Calculations on ZnMnP$_2$O$_7$ (P2$_1$/c, no. 14) with r²SCAN+U yield an average QTAIM charge of Zn of 1.46 e, an average QTAIM charge of Mn of 1.62 e, an average QTAIM charge of P of 3.89 e and an average QTAIM charge of O of -1.55 e. With r²SCAN+rVV10 shifted to the HSE06 gap, we obtain for silver indium ditelluride (P$\bar{4}$m2, no. 115) a refractive index perpendicular to the c axis at 589 nm of 3.04 and a refractive index at 589 nm for light polarized along c of 3.60. Experiment gives AgInTe2 (chalcopyrite, I-42d) a refractive index of 3.4.